First-principles data

crystal  space group  system  functional  computed widest band gap in the vicinity of the Fermi level [eV]  computed ε(lowest unoccupied) − ε(highest occupied) [eV]
SrGa2Se4  Cccm  neutral Ga vacancy, 28-atom cell  PBEsol+D3  1.220  0.000
orthorhombic ordered AlTa0.5Nb0.5O4  Pnc2, orthorhombic  neutral missing Ta atom (VTa), 48-atom cell  DFT (r2SCAN)  1.685  0.832
monoclinic ordered In2S2.5Se0.5  C2, monoclinic  neutral Se-on-S antisite defect (SeS) (site 3 of 3), 40-atom cell  hybrid DFT (HSE06)  1.151  1.151
Sb2Se3  -  neutral Se vacancy (3-fold site) in a sheet, 35-atom cell  HSE06@PBE  0.641  0.641
rhombohedral ordered Na0.5Li0.5NbO3  R3, rhombohedral  neutral missing O atom (VO) (3-fold site), 40-atom cell  hybrid DFT (HSE06)  3.726  0.584
monoclinic ordered Ge0.7Si0.3  Cm, monoclinic  -  DFT-PBEsol  0.300  0.300
CdZnW2O8  P2  neutral H interstitial, 24-atom cell  DFT-PBE  2.744  0.293
rhombohedral ordered In0.5Ga0.5AlO3  R3, rhombohedral  neutral missing O atom (VO) (4-fold site), 40-atom cell  DFT-PBE  2.130  2.130